In the lab, Mg2Ge (Fm-3m) shows a smallest direct gap of 1.64 eV. HSE06 hybrid DFT gives antifluorite Mg2Ge a calculated smallest valence-to-conduction band separation at the same k-point of 1.75 eV.
HSE06 hybrid DFT predicts that Rb4B6Sb11 (F23) has a calculated smallest valence-to-conduction band separation at the same k-point of 1.05 eV, a mass per unit volume of 4.02 g/cc and an energy above the convex hull of competing phases of 8 meV atom⁻¹.
HSE06 hybrid DFT predicts that Al3AuK2Te6 (Ibam) has a calculated smallest valence-to-conduction band separation at the same k-point of 1.57 eV.
HSE06 hybrid DFT gives HgCu2SiTe4 (Pmn21) a calculated smallest valence-to-conduction band separation at the same k-point of 0.97 eV.
HSE06 hybrid DFT gives Mg5OS4 (P3m1) a calculated smallest valence-to-conduction band separation at the same k-point of 2.75 eV.
HSE06 hybrid DFT gives In2CuPS2 (I-4m2) a calculated smallest valence-to-conduction band separation at the same k-point of 0.98 eV.
As measured, WS2 (P63/mmc) has a smallest direct gap of 1.98 eV (300 K, A exciton transition energy, exciton binding not added) and a density of 7.5 g/cm³ (C7). HSE06+D3 gives WS2 (P63/mmc) a calculated smallest valence-to-conduction band separation at the same k-point of 2.40 eV, a mass per unit volume of 8.19 g/cc and an energy above the convex hull of competing phases of -911 meV atom⁻¹.
HSE06 hybrid DFT predicts that Mg5Sn3C2N10 (R-3m) has a calculated smallest valence-to-conduction band separation at the same k-point of 3.60 eV.
r2SCAN+rVV10 predicts that AlYH6 (R-3m) has a calculated smallest valence-to-conduction band separation at the same k-point of 3.17 eV.
HSE06 hybrid DFT predicts that Ga5LuNd2O12 (I-42d) (remark: 4f levels left out) has a calculated smallest valence-to-conduction band separation at the same k-point of 5.03 eV.
HSE06 hybrid DFT gives Tl2Si2O5 (Pbcn) a calculated smallest valence-to-conduction band separation at the same k-point of 3.43 eV, a mass per unit volume of 5.61 g/cc and an energy above the convex hull of competing phases of 29 meV atom⁻¹.
HSE06 hybrid DFT predicts that SnZnCd2Cs2Sb4 (C222) has a calculated smallest valence-to-conduction band separation at the same k-point of 0.46 eV, a calculated SOC-corrected band gap of 0.33 eV, a mass per unit volume of 4.96 g/cc and an energy above the convex hull of competing phases of 79 meV atom⁻¹.
HSE06 hybrid DFT predicts that IrPSe (Pca21) has a calculated smallest valence-to-conduction band separation at the same k-point of 2.87 eV.
HSE06 hybrid DFT gives Mg4ThAs4 (R-3m) a calculated smallest valence-to-conduction band separation at the same k-point of 1.80 eV.
HSE06 hybrid DFT gives PtZnO3 (R-3) a calculated smallest valence-to-conduction band separation at the same k-point of 3.46 eV and a calculated SOC-corrected band gap of 3.32 eV.
r2SCAN meta-GGA gives La2Pb6Ca7Ge6Si3O34 (Pm) a calculated smallest valence-to-conduction band separation at the same k-point of 3.50 eV.
HSE06 hybrid DFT gives HfPt2O6 (Pmn21) a calculated smallest valence-to-conduction band separation at the same k-point of 2.34 eV.
r2SCAN meta-GGA predicts that In4S3 (Pnnm) has a calculated smallest valence-to-conduction band separation at the same k-point of 0.87 eV.
r2SCAN meta-GGA gives Li2Si3O7 (Cmc21) a calculated smallest valence-to-conduction band separation at the same k-point of 6.23 eV.
HSE06 hybrid DFT predicts that Sc2Ge2O7 (Fd-3m) has a calculated smallest valence-to-conduction band separation at the same k-point of 5.71 eV and a calculated SOC-corrected band gap of 5.60 eV.
HSE06 hybrid DFT predicts that TaScO4 (Cmmm) has a calculated smallest valence-to-conduction band separation at the same k-point of 4.20 eV.
HSE06 hybrid DFT gives NdBO3 (Pnma) (remark: 4f levels left out) a calculated smallest valence-to-conduction band separation at the same k-point of 6.39 eV.
r2SCAN meta-GGA predicts that K3TaNb2B6O18 (Pc) has a calculated smallest valence-to-conduction band separation at the same k-point of 4.12 eV.
HSE06 hybrid DFT gives Tl6TeO12 (R-3) a calculated smallest valence-to-conduction band separation at the same k-point of 0.81 eV.